* orthorhombic chromium monoboride, (001) surface plane, 21.7 Å film: DFT-PBEsol surface energy 4.33 J/m²
* WNbSi4 (I41/amd), (001) surface, 16.0 Å film: DFT-PBEsol surface energy 2.42 J/m²
* MgZnSe2 (#160), (11-20) surface plane, 8.2 Å film: MACE-MPA-0 (machine-learned potential) surface energy 0.37 J/m²
* NbO (Pm-3m), (110) surface, 7.9 Å film: DFT-r2SCAN surface energy 2.43 J/m²
* stishovite (silica) (#136), (110) surface plane, 8.9 Å film: DFT-r2SCAN surface energy 1.55 J/m² [measured: SiO2 (amorphous): mean surface energy 0.26 J/m² (296 K, total surface energy, anhydrous, heat of solution)]
* AgTlSe2 (R3m), (11-20) surface, 6.5 Å film: PET-OMat-S (machine-learned potential) surface energy 0.21 J/m²
* Sc3In2GaN6 (C2/m), (100) surface, 9.7 Å film: DFT-PBE surface energy 1.63 J/m²
* SnGeO4 (#65), (100) surface plane, 12.9 Å film: revTPSS (remark: doubtful: it includes the strain energy of another functional's geometry) surface energy 1.13 J/m²
* CdZnO2 (#31), (100) surface plane, 6.8 Å film: DFT-PBEsol surface energy 0.84 J/m²
* rock-salt titanium nitride, (001) surface plane, 12.7 Å film: RPBE (remark: doubtful: it includes the strain energy of another functional's geometry) surface energy 0.96 J/m²
* Y2ScInN4 (#99), (110) surface plane, 4.7 Å film: SCAN (remark: doubtful: it includes the strain energy of another functional's geometry) surface energy 1.02 J/m²
* HgZnS2 (#156), (11-20) surface plane, 8.0 Å film: Stillinger-Weber (force field) surface energy 0.87 J/m²